* B at the Σ11 (113)[1-10] symmetric tilt grain boundary in fcc Ag, one solute atom per 0.70 nm²: RPBE (remark: only its sign in r2SCAN was checked against measurements) Rice-Wang change in the work of separation per solute atom (negative if embrittling) (solute at its most stable site on either fracture surface) 0.30 eV
* the reaction O3* → O2* + O* on Rh(111) precovered with 1.3 hfac per nm², 1.57 nm² cell, hfac: hexafluoroacetylacetonate: harmonic transition-state theory on optB88-vdW//rev-vdW-DF2 (remark: the same calculation in rev-vdW-DF2 missed its lab check on clean surfaces' barriers; no saddle, as the path falls straight to the products; may be too fast, as any rise to the separated fragments isn't counted; a reactant or product has no intact minimum) log10 of the backward rate constant in s⁻¹ (300 °C, per site at unit coverages) -7.7